First-principles data

calcium silver selenide CaAg$_2$Se$_2$ (space group P-3m1), (11-20) facet, 4.3 Å slab; r2SCAN+D4; ionization energy: 5.0 eV
Ti3TaSn2 (space group P-3m1), (10-10) surface, 4.0 Å film; DFT-PBEsol; work function: 4.4 eV
magnesium cadmium zinc telluride MgCdZn$_2$Te$_4$ (space group Pm); DFT (LDA) (remark: doubtful: it includes the strain energy of another functional's geometry); energy of formation: -0.4 eV/atom
SnSe5 (space group C2/m); TASK; mean electron mass: 0.35 m_e
La2Ag3InAl4 (space group P-4m2), Cd substituting for Ag (5-fold site), 1 in 12; DFT-PBEsol; substitution energy: 0.2 eV
intermetallic Fe$_3$Co$_2$Ni$_3$ (space group P4mm); DFT-PBEsol (remark: without LO-TO splitting); top optical phonon: 319 cm-1
calcium hafnium oxide Ca$_6$HfO$_8$ (space group Fm-3m); HSE06+BSE; refractive index at 589 nm with excitons: 1.956
O$_4$SiW (space group I-4m2); SOGGA11; volume: 11 Å³/atom
chalcopyrite zinc silicon arsenide, Mg at the Zn position (Mg$_\text{Zn}$), 1 of 10 replaced; DFT-PBEsol; substitution energy: -0.3 eV
intermetallic ZrAu$_2$Al$_2$, slab cut parallel to the (100) plane, thickness ~8 Å, Sn replacing the outermost Al atoms; DFT-HSE06; density of states within about 0.2 eV of the Fermi level: 0.410 states/eV per atom
(100)-oriented intermetallic Pt$_2$AgZn$_2$ surface (space group P4/mbm), 11.0 Å slab; rev-vdW-DF2; density of states within about 0.2 eV of the Fermi level: 0.257 states/eV per atom
intermetallic TiTa$_5$Ni$_2$ (space group P-4m2); DFT-HSE06; energy of formation: -0.1 eV/atom
(101)-oriented intermetallic Zr$_2$Ta$_2$Rh surface (space group I4/mmm), 6.5 Å slab; DFT-PBEsol; density of states within about 0.2 eV of the Fermi level: 1.033 states/eV per atom
indium gallium telluride InGa$_2$Te$_4$ (space group I-42m); vdW-DF3-opt1 (remark: doubtful: it includes the strain energy of another functional's geometry); energy of formation: -0.2 eV/atom
(10-10)-oriented intermetallic Sc$_3$RuRh$_2$Ga$_3$ surface (space group P-62m), 12.6 Å slab; PET-OMat-S (machine-learned potential); surface energy: 1.5 J/m2
MgCu2In (space group Fm-3m), (110) surface, 8.9 Å film; DFT-r2SCAN (remark: doubtful); density of states within about 0.2 eV of the Fermi level: 0.292 states/eV per atom
intermetallic Pt$_4$Ni$_3$Sn (space group I4/mmm); SevenNet-0 (machine-learned potential); lowest optical phonon at the zone centre (negative if imaginary): 70.17 cm⁻¹
LiMnO$_4$ (lithium permanganate) (space group Cmcm), Mg at the Li position (Mg$_\text{Li}$), 1 of 8 replaced; AM05 (remark: doubtful: it includes the strain energy of another functional's geometry); substitution energy: -1.8 eV
intermetallic Ti$_8$Ir$_2$Ga (space group C2/m); DFT-PBEsol (remark: without LO-TO splitting); top optical phonon: 301 cm-1
HfSSe$_3$Sn (space group Pm), 2D sheet, 1L nanosheet; HSE06+D3(BJ); electron affinity: 6.0 eV
AsSSbSc$_2$Te$_5$, 2D sheet; DFT-r2SCAN (remark: doubtful); electron affinity: 4.7 eV
(100)-oriented Al$_4$InPSb$_4$ surface (space group I-4), 19.2 Å slab; DFT-HSE06; electron affinity: 4.2 eV
magnesium ruthenium germanide MgRu$_2$Ge$_2$ (space group P4/mbm), Fe at the Ru position (Fe$_\text{Ru}$), 1 of 12 replaced; DFT-HSE06; density of states within about 0.4 eV of the Fermi level: 0.287 states/eV per atom
(100)-oriented BeSe$_3$Te$_2$Zn$_4$ surface (space group Imm2), 4.0 Å slab; DFT-r2SCAN; ionization energy: 5.6 eV
iridium rhodium phosphide Ir$_3$RhP$_8$ (space group P1); v2-sregTM; mean electron mass: 1.06 m_e
intermetallic Sc$_4$Rh$_2$Ga (space group R-3m); DFT-PBEsol; density of states within about 0.2 eV of the Fermi level: 0.604 states/eV per atom; shear modulus (Hill average): 29.15 GPa; Young's modulus (Hill average): 80.13 GPa; elastic constant C11: 140.1 GPa; elastic constant C12: 103.9 GPa; elastic constant C13: 81.28 GPa
(010)-oriented intermetallic Fe$_3$Ni$_4$ surface (space group Immm), 8.8 Å slab; EAM (force field); surface energy: 1.8 J/m2
manganese antimonide Mn$_3$Sb$_2$ (space group R-3m), (10-11) facet, 13.4 Å slab; DFT-PBEsol (remark: doubtful); density of states within about 0.2 eV of the Fermi level: 0.587 states/eV per atom; spin polarisation near the Fermi level: 21.71 %; largest spin moment on one atom: 2.614 μB
Ga2Al (space group P4/mmm), neutral Ga vacancy, 54-atom cell, Ga-rich; PBEsol+D3(BJ); defect formation energy: 0.6 eV
intermetallic Mg$_6$LaIn$_2$ (space group P4/mmm); DFT-r2SCAN; lattice constant a: 4.638 Å; lattice constant c: 10.40 Å
Ba$_2$F$_4$O$_3$W (space group Cc), P at the O position (P$_\text{O}$) (site 2 of 3), 1 of 12 replaced; r2SCAN+D3(BJ)-ATM; net spin moment of the cell: 1 μB; largest spin moment on one atom: 0.439 μB
(010)-oriented intermetallic TaPd$_6$Cu$_5$ surface (space group Cmmm), 17.6 Å slab; DFT-PBEsol; surface energy: 1.7 J/m2